Simulation summary

compound	space group	case	theory	result
C2Cl2O4Zn	P-1, No. 2	-	r2SCAN+D4	net magnetization 0.00 Bohr magnetons per atom
(C2H4O)2(Cl2)	P-1, No. 2	-	r2SCAN+D4	net magnetization 0.00 Bohr magnetons per atom
ClNaO4	P3_121, No. 152	-	GGA-PBE	incompressibility 11 GPa
AlF5Tl2	Cmcm, No. 63	-	GGA-PBE	enthalpy of formation -2.69 eV per atom
F6MgMn	R-3, No. 148	-	HSE	calculated energy band gap 5.21 eV
TiNbO4	P-1	-	r2SCAN+D4	cell volume per atom 10.9 Å³ per atom
IrLi4O5	P-1, No. 2	-	r²SCAN	ρ_calc 5.68 g/cc; energy relative to competing phases -27 meV/atom; E_coh per atom 4.45 eV per atom
CrF2	I4/mcm, No. 140	transition: Néel	r2SCAN+U fit to orders	Weiss temperature θ from a fit to spin-configuration energies -853 K; magnon bandwidth W from a fit to the energies of magnetic configurations 93 meV; magnon velocity from energy mapping 39.7 km s⁻¹